* an extra V atom in amorphous Ni50Zr50, relaxed from the largest voids, mean over sites: r²SCAN (remark: a learned potential made the glass) net atomic charge of V from Bader analysis, saddle point of the easiest hop 0.06 e, V$_{Bader}$(V) at the lowest-barrier saddle point 15.2 Å³, magnetic moment of V at the saddle point of the lowest-barrier hop 1.40 μ_B, nearest-neighbor distance of V at the saddle point of the lowest-barrier hop 2.26 Å